Calculated properties

Crystal  Symmetry  Theory  Result
SmCrO4  I41/amd  r²SCAN+U  density 5.31 g/cm³; energy above competing phases -9 meV/atom
F₆KPt  R3̄, no. 148  DFT-r2SCAN  density 5.01 g/cm³; energy above competing phases -55 meV/atom; cohesive energy 3.41 eV/atom; states at Fermi level 0.75 per eV per atom